Calculated properties

hybrid DFT (HSE06) gives Y3AsSe6 (Cmc21) a calculated smallest valence-to-conduction band separation at the same k-point of 1.69 eV and a calculated E_g^SOC of 1.60 eV.
hybrid DFT (HSE06) predicts that PuO(AsO4) (C2/c, #15) has a calculated smallest valence-to-conduction band separation at the same k-point of 2.99 eV.